Crystal, Space group, System, Functional, Remark, Result
MgHg3ZnTe5, R3m, -2.4% uniaxial strain along [11-20], r2SCAN, -, frequency of the lowest Γ-point optical mode (negative values denote imaginary frequencies) 16.10 cm-1
MgYScAl, F-43m, -, LDA, -, cell volume per atom 21 A^3/atom
MgYInSiO6, R3, -, LDA, -, ε∞ (isotropic average) 4.345; zero-frequency electronic refractive index (directional average) 2.084; refractive index difference ne − no -0.055
Cs2LiRhF6, P-3m1, -, PET-MAD-S 1.6 (machine-learned potential), -, cell volume per atom 17 A^3/atom
Ag2Cu3Al3, R32, -, r2SCAN, -, density ρ 7.049 g/cm3; mean NN distance 2.495 angstrom; cell parameter a 6.697 angstrom; lattice parameter c 8.866 angstrom; average distance from the Cu site to its 14 nearest neighbors 2.822 angstrom
BaZn2GaSi, I4mm, -, PBEsol, -, formation energy from the elements -0.4 eV per atom
Rh3CuNi4, P4/mmm, -, MACE-MPA-0 (machine-learned potential), -, shear modulus (VRH average) 90.96 GPa; polycrystalline Young's modulus (Hill) 237.0 GPa; elastic tensor component C11 333.2 GPa; elastic tensor component C12 119.8 GPa; elastic tensor component C13 164.8 GPa; elastic tensor component C33 245.0 GPa
MoS3, Imma, -, HSE06, -, mean density of states in a window of roughly ±0.2 eV centred on EF 0.531 states/eV per atom
Zr6WPt, I4/mmm, at 1.5 GPa, PBEsol, -, frequency of the lowest Γ-point optical mode (negative values denote imaginary frequencies) 100.6 cm-1
PtNi, R-3m, -0.5% biaxial strain in the (11-20) plane, MEAM (force field), -, cell volume per atom 13 A^3/atom
Cd2Pb2SeTe3, P3m1, -, PET-OMat-S (machine-learned potential), -, cell volume per atom 40 A^3/atom
RbMgP3O6, R3, -, r2SCAN, without LO-TO splitting, top zone-centre optical mode 1087 cm-1